Q: What does r2SCAN+U give for MoSrSiO5 (space group C2/c, no. 15)?
A: The shear modulus of elasticity is 56.9 GPa, the tensile modulus is 149 GPa, the ν is 0.31, the density ρ is 4.72 g/cm³, the hydrostatic bulk modulus is 128 GPa and the universal anisotropy is 2.3.

Task: estimate the DFT (r2SCAN) result for Cu9Mg2Eu (space group P63/mmc, no. 194).
Answer: shear modulus of elasticity 45.2 GPa, tensile modulus 118 GPa, ν 0.31, density ρ 7.36 g/cm³, hydrostatic bulk modulus 103 GPa and universal anisotropy 0.05

Task: estimate the r2SCAN+U result for Ni2CrO5B (space group Pbam, no. 55).
Answer: shear modulus of elasticity 93.2 GPa, tensile modulus 242 GPa, ν 0.30, density ρ 5.17 g/cm³, hydrostatic bulk modulus 197 GPa and universal anisotropy 0.63

Q: What does DFT (r2SCAN) give for AuAgSr2 (space group Pmc21, no. 26)?
A: The shear modulus of elasticity is 17.2 GPa, the tensile modulus is 44.8 GPa, the ν is 0.30, the density ρ is 6.57 g/cm³, the hydrostatic bulk modulus is 36.6 GPa and the universal anisotropy is 0.30.